crystal; system; method; remark; segregation energy relative to the equivalent site in bulk RuAl (negative if bound), most stable site [eV]
interstitially dissolved F at the Σ3 (112)[11̄0] symmetric tilt grain boundary in CsCl-type RuAl; segregant areal density 1.15 nm^-2; r2SCAN; not checked against measurements; -1.40